{"compound": "Ru(0001) fully covered with fcc-site H", "system": "reacted NH2 (turned into NH3 (with H from the slab, on Ru)), coverage 0.99 per nm²", "method": "r2SCAN on r2SCAN+rVV10 geometries", "remark": "other products may be lower", "work function with the adsorbate [eV]": 4.10}
{"compound": "clean TiN(100) surface", "system": "intact adsorbed Pt(MeCp)Me3, coverage 0.86 per nm²", "method": "r2SCAN on r2SCAN+rVV10 geometries", "remark": "partly dissociated, with a bond stretched by over 18%", "work function with the adsorbate [eV]": 3.41}
{"compound": "clean RuAl(110) surface", "system": "intact adsorbed H2O, coverage 1.00 per nm²", "method": "r2SCAN on r2SCAN+rVV10 geometries", "work function with the adsorbate [eV]": 4.17}
{"compound": "adsorbate-free Cu (111) facet", "system": "intact adsorbed SiH2Cl2, coverage 1.14 per nm²", "method": "r2SCAN on r2SCAN+rVV10 geometries", "work function with the adsorbate [eV]": 4.96}
{"compound": "bare CoSi2(111), ending in a Si-Co-Si trilayer", "system": "reacted Mo(CO)6 (split into C5MoO5 (on Co and Si) and CO (on Co)), coverage 0.91 per nm²", "method": "r2SCAN on r2SCAN+rVV10 geometries", "remark": "other products may be lower", "work function with the adsorbate [eV]": 5.40}
{"compound": "Mo(110) surface with a 1/2 ML (2×1) oxygen overlayer in threefold sites", "system": "reacted imidazole (split into C3H3N2 (on Mo) and H (on Mo)), coverage 0.89 per nm²", "method": "r2SCAN on r2SCAN+rVV10 geometries", "remark": "other products may be lower", "work function with the adsorbate [eV]": 4.07}
{"compound": "bare W(110)", "system": "reacted Hf(NMe2)4 (split into C8H23HfN4 (on W) and H (on W)), coverage 0.88 per nm²", "method": "r2SCAN on r2SCAN+rVV10 geometries", "remark": "other products may be lower", "work function with the adsorbate [eV]": 3.24}